Relaxed structures from a DFT study of SiMe2(NMe2)2 adsorbed on bare Al(111)

They can include metastable forms and reference structures, such as a clean host or a free molecule. Learned potentials proposed many of the starting structures, and made any amorphous part.

A slab (Al64C6H18N2Si), relaxed in r2SCAN+rVV10 with the first 32 atoms held:
91
Lattice="11.281 0 0 -5.6405 9.7697 0 0 0 28" pbc="T T F"
Al 0 1.628 5
Al 2.82 1.628 5
Al 5.641 1.628 5
Al 8.461 1.628 5
Al -1.41 4.071 5
Al 1.41 4.071 5
Al 4.23 4.071 5
Al 7.051 4.071 5
Al -2.82 6.513 5
Al 0 6.513 5
Al 2.82 6.513 5
Al 5.641 6.513 5
Al -4.23 8.956 5
Al -1.41 8.956 5
Al 1.41 8.956 5
Al 4.23 8.956 5
Al 1.41 0.814 7.303
Al 4.23 0.814 7.303
Al 7.051 0.814 7.303
Al 9.871 0.814 7.303
Al 0 3.257 7.303
Al 2.82 3.257 7.303
Al 5.641 3.257 7.303
Al 8.461 3.257 7.303
Al -1.41 5.699 7.303
Al 1.41 5.699 7.303
Al 4.23 5.699 7.303
Al 7.051 5.699 7.303
Al -2.82 8.141 7.303
Al 0 8.141 7.303
Al 2.82 8.141 7.303
Al 5.641 8.141 7.303
Al 2.804 0.008 9.612
Al 5.625 0.006 9.621
Al 8.451 0.003 9.627
Al 11.275 0.003 9.622
Al 1.4 2.45 9.617
Al 9.863 2.445 9.618
Al 4.209 2.454 9.624
Al 7.036 2.452 9.626
Al -0.009 4.918 9.621
Al 2.812 4.89 9.617
Al 5.623 4.897 9.626
Al 8.443 4.896 9.623
Al -1.403 7.321 9.631
Al 1.375 7.321 9.626
Al 4.223 7.336 9.612
Al 7.039 7.338 9.612
Al -0.009 1.641 11.945
Al 5.615 1.645 11.941
Al -1.42 4.104 11.906
Al 1.38 4.109 11.912
Al 4.211 4.085 11.949
Al -2.807 6.52 11.928
Al 2.785 6.53 11.892
Al 5.626 6.529 11.949
Al -1.423 8.944 11.913
Al 1.38 8.944 11.936
Al -4.247 8.968 11.928
Al 2.799 1.64 11.952
Al 8.445 1.637 11.967
Al 7.029 4.087 11.962
Al 4.22 8.962 11.95
Al -0.03 6.546 12.649
H -2.895 7.956 14.626
H -0.553 9.669 14.626
H 0.308 4.279 14.655
H 2.136 5.728 14.682
N 0.125 6.386 14.822
H 1.957 7.475 14.875
H -1.338 4.842 14.958
C -0.29 5.008 15.206
C 1.563 6.509 15.189
H -2.978 6.37 15.371
C -2.631 7.392 15.525
C -0.191 9.287 15.584
H 0.895 9.389 15.575
Si -0.819 7.567 15.883
H -0.133 4.849 16.278
H 1.693 6.387 16.269
H 5.057 0.171 16.368
H -3.197 7.819 16.358
N -0.549 7.168 17.534
H -2.166 5.83 17.653
H 1.103 8.443 17.771
C -1.353 6.212 18.269
C 0.53 7.708 18.334
H -0.755 5.354 18.609
H 1.223 6.923 18.669
H -1.795 6.676 19.161
H 0.139 8.203 19.234

A slab (Al64C6H18N2Si), relaxed in r2SCAN+rVV10 with the first 32 atoms held:
91
Lattice="11.281 0 0 -5.6405 9.7697 0 0 0 28" pbc="T T F"
Al 0 1.628 5
Al 2.82 1.628 5
Al 5.641 1.628 5
Al 8.461 1.628 5
Al -1.41 4.071 5
Al 1.41 4.071 5
Al 4.23 4.071 5
Al 7.051 4.071 5
Al -2.82 6.513 5
Al 0 6.513 5
Al 2.82 6.513 5
Al 5.641 6.513 5
Al -4.23 8.956 5
Al -1.41 8.956 5
Al 1.41 8.956 5
Al 4.23 8.956 5
Al 1.41 0.814 7.303
Al 4.23 0.814 7.303
Al 7.051 0.814 7.303
Al 9.871 0.814 7.303
Al 0 3.257 7.303
Al 2.82 3.257 7.303
Al 5.641 3.257 7.303
Al 8.461 3.257 7.303
Al -1.41 5.699 7.303
Al 1.41 5.699 7.303
Al 4.23 5.699 7.303
Al 7.051 5.699 7.303
Al -2.82 8.141 7.303
Al 0 8.141 7.303
Al 2.82 8.141 7.303
Al 5.641 8.141 7.303
Al 0.002 0.028 9.623
Al 2.814 0.004 9.611
Al 5.618 0.013 9.608
Al 8.449 0.034 9.617
Al 1.38 2.433 9.616
Al 7.064 2.442 9.624
Al 4.223 2.459 9.606
Al -0.018 4.892 9.608
Al 2.826 4.891 9.61
Al 5.631 4.89 9.613
Al 8.448 4.892 9.612
Al -1.429 7.334 9.629
Al 1.4 7.327 9.614
Al 4.227 7.333 9.61
Al 7.038 7.33 9.62
Al 9.861 2.414 9.672
Al 2.814 1.647 11.89
Al 5.631 1.645 11.907
Al -1.429 4.069 11.913
Al 1.408 4.082 11.865
Al 4.227 4.083 11.949
Al 7.036 4.081 11.893
Al 2.819 6.526 11.947
Al 5.631 6.525 11.945
Al -4.243 8.966 11.9
Al 1.393 8.966 11.882
Al 4.218 9.003 11.878
Al -2.84 6.524 11.962
Al -0.017 6.522 11.96
Al -1.425 8.966 11.953
Al 0.003 1.65 12.317
Al 8.449 1.631 12.332
H 1.242 3.494 14.608
H 4.428 8.486 14.588
H 6.356 1.05 14.708
H 2.169 1.413 14.717
N 8.39 1.605 14.734
N 0.087 1.736 14.724
H 7.055 3.232 14.653
H 1.83 9.454 14.737
H -0.48 3.788 14.805
H -4.423 9.7 14.77
H 8.734 3.703 14.881
C 7.294 0.685 15.131
C 1.275 0.952 15.144
C 0.34 3.142 15.115
C 7.984 2.965 15.162
Si 9.91 1.053 15.516
C 4.368 8.971 15.565
H 3.498 8.566 16.086
H 5.251 8.675 16.136
H 7.186 0.636 16.223
H 1.384 0.939 16.238
H 7.811 3.007 16.243
H 0.495 3.233 16.196
C 9.889 1.643 17.293
H -1.443 2.725 17.407
H 9.033 1.212 17.819
H -0.494 1.296 17.811

A slab (Al64C6H18N2Si), relaxed in r2SCAN+rVV10 with the first 32 atoms held:
91
Lattice="11.281 0 0 -5.6405 9.7697 0 0 0 28" pbc="T T F"
Al 0 1.628 5
Al 2.82 1.628 5
Al 5.641 1.628 5
Al 8.461 1.628 5
Al -1.41 4.071 5
Al 1.41 4.071 5
Al 4.23 4.071 5
Al 7.051 4.071 5
Al -2.82 6.513 5
Al 0 6.513 5
Al 2.82 6.513 5
Al 5.641 6.513 5
Al -4.23 8.956 5
Al -1.41 8.956 5
Al 1.41 8.956 5
Al 4.23 8.956 5
Al 1.41 0.814 7.303
Al 4.23 0.814 7.303
Al 7.051 0.814 7.303
Al 9.871 0.814 7.303
Al 0 3.257 7.303
Al 2.82 3.257 7.303
Al 5.641 3.257 7.303
Al 8.461 3.257 7.303
Al -1.41 5.699 7.303
Al 1.41 5.699 7.303
Al 4.23 5.699 7.303
Al 7.051 5.699 7.303
Al -2.82 8.141 7.303
Al 0 8.141 7.303
Al 2.82 8.141 7.303
Al 5.641 8.141 7.303
Al 0.006 0.005 9.607
Al 2.81 0.004 9.628
Al 5.619 0.006 9.628
Al 8.446 0.007 9.599
Al 1.407 2.447 9.612
Al 9.863 2.447 9.611
Al 4.212 2.452 9.634
Al 7.031 2.454 9.627
Al -0.006 4.919 9.614
Al 2.818 4.893 9.63
Al 5.621 4.894 9.631
Al 8.44 4.897 9.612
Al -1.399 7.326 9.633
Al 1.379 7.314 9.634
Al 4.217 7.323 9.605
Al 7.037 7.342 9.615
Al -0.007 1.641 11.933
Al 8.446 1.643 11.947
Al -1.421 4.11 11.888
Al 1.389 4.101 11.898
Al -2.824 6.53 11.898
Al 5.622 6.528 11.949
Al 1.381 8.944 11.91
Al 4.224 8.964 11.869
Al 2.801 1.637 11.964
Al 5.615 1.642 11.959
Al 4.213 4.082 11.965
Al 7.028 4.088 11.963
Al 2.779 6.526 11.959
Al -1.422 8.945 11.953
Al -4.245 8.966 11.955
Al -0.005 6.537 12.62
H -0.523 4.254 14.591
H -2.206 5.819 14.667
H 4.201 8.303 14.659
H 0.302 9.554 14.683
H 1.172 4.67 14.84
N -0.158 6.328 14.827
H -1.905 7.546 14.882
H 2.777 9.321 14.852
C 0.154 4.909 15.146
H 4.091 5.934 15.136
C -1.586 6.551 15.189
C 3.345 8.513 15.312
N 2.537 7.312 15.465
C 0.259 9.167 15.703
C 3.358 6.194 15.908
Si 0.873 7.427 15.871
H -0.775 9.249 16.044
H 2.757 5.307 16.104
H 0.027 4.709 16.214
H 6.503 0.054 16.335
H -1.745 6.428 16.266
H 3.745 8.864 16.276
H 3.907 6.44 16.829
C 0.646 6.872 17.647
H 1.115 5.912 17.865
H -0.394 6.822 17.975
H 1.145 7.618 18.273

A slab (Al64C6H18N2Si), relaxed in r2SCAN+rVV10 with the first 32 atoms held:
91
Lattice="11.281 0 0 -5.6405 9.7697 0 0 0 28" pbc="T T F"
Al 0 1.628 5
Al 2.82 1.628 5
Al 5.641 1.628 5
Al 8.461 1.628 5
Al -1.41 4.071 5
Al 1.41 4.071 5
Al 4.23 4.071 5
Al 7.051 4.071 5
Al -2.82 6.513 5
Al 0 6.513 5
Al 2.82 6.513 5
Al 5.641 6.513 5
Al -4.23 8.956 5
Al -1.41 8.956 5
Al 1.41 8.956 5
Al 4.23 8.956 5
Al 1.41 0.814 7.303
Al 4.23 0.814 7.303
Al 7.051 0.814 7.303
Al 9.871 0.814 7.303
Al 0 3.257 7.303
Al 2.82 3.257 7.303
Al 5.641 3.257 7.303
Al 8.461 3.257 7.303
Al -1.41 5.699 7.303
Al 1.41 5.699 7.303
Al 4.23 5.699 7.303
Al 7.051 5.699 7.303
Al -2.82 8.141 7.303
Al 0 8.141 7.303
Al 2.82 8.141 7.303
Al 5.641 8.141 7.303
Al 2.803 0.003 9.61
Al 11.274 -0.001 9.623
Al 1.397 2.448 9.615
Al 9.862 2.442 9.618
Al 4.205 2.456 9.611
Al 7.04 2.454 9.615
Al -0.011 4.918 9.618
Al 2.808 4.893 9.616
Al 5.621 4.899 9.627
Al 8.442 4.9 9.628
Al -1.406 7.319 9.64
Al 1.372 7.323 9.637
Al 4.222 7.334 9.616
Al 7.039 7.336 9.62
Al -0.013 9.768 9.618
Al 2.809 9.768 9.634
Al -0.01 1.635 11.945
Al 2.798 1.637 11.941
Al 5.614 1.645 11.895
Al -1.422 4.101 11.899
Al 1.371 4.106 11.905
Al 4.206 4.082 11.944
Al 2.781 6.532 11.899
Al -1.416 8.942 11.917
Al -4.244 8.964 11.934
Al 8.444 1.633 11.968
Al 7.026 4.085 11.96
Al -2.808 6.521 11.958
Al 5.625 6.527 11.956
Al 1.381 8.94 11.974
Al 4.221 8.959 11.959
Al -0.03 6.546 12.678
H -0.167 4.218 14.606
H 1.95 5.257 14.609
H -2.498 8.391 14.605
H 6.153 1.094 14.702
H 4.522 0.458 14.886
N 0.123 6.301 14.87
H 2.128 6.998 14.866
H -1.637 5.111 15.014
C -0.569 5.029 15.218
C 1.568 6.114 15.169
C 5.477 0.579 15.396
H -2.893 7.016 15.624
C -2.315 7.941 15.582
H 2.441 9.56 15.646
N 0.394 9.07 15.796
Si -0.526 7.639 15.954
H 1.726 5.922 16.236
H 5.328 1.237 16.265
H -0.411 4.776 16.271
H -2.719 8.615 16.344
C 1.708 9.231 16.394
H 2.066 8.298 16.829
H 7.323 0.214 17.193
C -0.389 7.003 17.713
H -1.116 6.217 17.922
H 0.595 6.63 18
H -0.619 7.843 18.376

A slab (Al64C6H18N2Si), relaxed in rev-vdW-DF2 with the first 32 atoms held:
91
Lattice="11.4311 0 0 -5.7155 9.8996 0 0 0 28.3724" pbc="T T F"
Al 0 1.65 5.066
Al 2.857 1.65 5.066
Al 5.716 1.65 5.066
Al 8.573 1.65 5.066
Al -1.429 4.125 5.066
Al 1.429 4.125 5.066
Al 4.286 4.125 5.066
Al 7.145 4.125 5.066
Al -2.857 6.6 5.066
Al 0 6.6 5.066
Al 2.857 6.6 5.066
Al 5.716 6.6 5.066
Al -4.286 9.075 5.066
Al -1.429 9.075 5.066
Al 1.429 9.075 5.066
Al 4.286 9.075 5.066
Al 1.429 0.825 7.4
Al 4.286 0.825 7.4
Al 7.145 0.825 7.4
Al 10.002 0.825 7.4
Al 0 3.3 7.4
Al 2.858 3.3 7.4
Al 5.716 3.3 7.4
Al 8.573 3.3 7.4
Al -1.429 5.775 7.4
Al 1.429 5.775 7.4
Al 4.286 5.775 7.4
Al 7.145 5.775 7.4
Al -2.857 8.249 7.4
Al 0 8.249 7.4
Al 2.858 8.249 7.4
Al 5.716 8.249 7.4
Al -1.414 2.46 9.744
Al 1.442 2.467 9.75
Al 2.874 4.941 9.748
Al 0.014 4.977 9.748
Al -4.277 7.423 9.746
Al 4.306 7.419 9.742
Al -2.855 9.896 9.743
Al 0.006 9.894 9.747
Al 4.286 2.475 9.76
Al 7.151 2.474 9.757
Al -2.856 4.949 9.754
Al 5.72 4.948 9.764
Al -1.401 7.406 9.757
Al 1.411 7.401 9.752
Al -5.699 9.888 9.757
Al 2.876 9.89 9.753
Al 0.033 1.639 12.12
Al 2.876 1.639 12.134
Al 5.731 1.642 12.11
Al 8.599 1.633 12.134
Al -1.394 4.138 12.051
Al 1.431 4.147 12.076
Al 4.304 4.117 12.133
Al 7.165 4.116 12.141
Al -2.791 6.585 12.103
Al 2.862 6.596 12.051
Al 5.747 6.591 12.133
Al -1.397 9.034 12.073
Al 1.444 9.028 12.08
Al -4.256 9.059 12.107
Al 4.321 9.056 12.126
Al 0.029 6.614 12.826
H -2.63 8.078 14.735
H -0.16 9.765 14.736
H 0.061 4.295 14.829
H 2.089 5.487 14.814
N 0.181 6.414 15.025
H -1.503 5.096 15.118
H 2.155 7.244 15.091
C -0.438 5.105 15.386
C 1.631 6.319 15.371
H 1.327 9.329 15.59
C 0.232 9.367 15.686
C -2.418 7.756 15.768
H -2.923 6.79 15.917
Si -0.582 7.736 16.083
H -2.883 8.491 16.446
H 5.7 0.193 16.477
H -0.323 4.904 16.466
H 1.76 6.131 16.451
N -0.297 7.365 17.75
H 1.516 8.446 17.856
H -2.064 6.235 18.001
C 0.885 7.797 18.477
C -1.165 6.526 18.558
H 1.503 6.937 18.805
H -0.653 5.599 18.886
H 0.604 8.364 19.384
H -1.49 7.061 19.471

A slab (Al64C6H18N2Si), relaxed in vdW-DF2 with the first 32 atoms held:
91
Lattice="11.5698 0 0 -5.7849 10.0198 0 0 0 28.7168" pbc="T T F"
Al 0 1.67 5.128
Al 2.892 1.67 5.128
Al 5.785 1.67 5.128
Al 8.678 1.67 5.128
Al -1.446 4.175 5.128
Al 1.446 4.175 5.128
Al 4.338 4.175 5.128
Al 7.231 4.175 5.128
Al -2.892 6.68 5.128
Al 0 6.68 5.128
Al 2.892 6.68 5.128
Al 5.785 6.68 5.128
Al -4.338 9.185 5.128
Al -1.446 9.185 5.128
Al 1.446 9.185 5.128
Al 4.338 9.185 5.128
Al 1.446 0.835 7.49
Al 4.338 0.835 7.49
Al 7.231 0.835 7.49
Al 10.124 0.835 7.49
Al 0 3.34 7.49
Al 2.892 3.34 7.49
Al 5.785 3.34 7.49
Al 8.678 3.34 7.49
Al -1.446 5.845 7.49
Al 1.446 5.845 7.49
Al 4.338 5.845 7.49
Al 7.231 5.845 7.49
Al -2.892 8.349 7.49
Al 0 8.349 7.49
Al 2.892 8.349 7.49
Al 5.785 8.349 7.49
Al -1.423 2.479 9.87
Al 1.472 2.499 9.867
Al 4.349 2.502 9.879
Al 7.248 2.495 9.889
Al -2.873 5.002 9.889
Al 0.024 5.03 9.872
Al 2.909 5.001 9.883
Al 5.798 4.999 9.882
Al -4.318 7.504 9.859
Al -1.415 7.493 9.876
Al 1.441 7.485 9.878
Al 4.363 7.496 9.861
Al -5.754 10 9.865
Al -2.879 10.01 9.855
Al 0.02 10 9.88
Al 2.922 10.007 9.878
Al -1.388 4.187 12.232
Al 2.892 6.664 12.245
Al -1.414 9.132 12.244
Al -4.299 9.163 12.243
Al 5.815 1.645 12.286
Al 8.719 1.632 12.315
Al 0.051 1.65 12.27
Al 2.919 1.661 12.28
Al 1.446 4.211 12.264
Al 4.365 4.16 12.289
Al 7.268 4.152 12.314
Al -2.812 6.665 12.282
Al 5.83 6.66 12.281
Al 1.463 9.1 12.263
Al 4.389 9.149 12.275
Al 0.01 6.685 13.197
H -2.584 8.251 15.128
H 0.095 9.717 15.117
H -0.089 4.35 15.288
H 2.01 5.474 15.298
H -1.605 5.199 15.611
N 0.131 6.46 15.565
H 2.143 7.205 15.626
C -0.548 5.148 15.874
C 1.597 6.297 15.884
C 0.3 9.423 16.148
C -2.439 7.936 16.164
H -2.984 6.999 16.297
H 1.385 9.366 16.259
Si -0.607 7.832 16.576
H 5.724 0.207 16.798
H -2.907 8.689 16.806
H -0.449 4.895 16.937
H 1.745 6.073 16.947
N -0.421 7.511 18.28
H -2.252 6.46 18.489
H 1.454 8.486 18.465
C -1.357 6.692 19.065
C 0.782 7.862 19.052
H -0.901 5.743 19.382
H 1.338 6.967 19.369
H -1.669 7.226 19.973
H 0.509 8.419 19.958
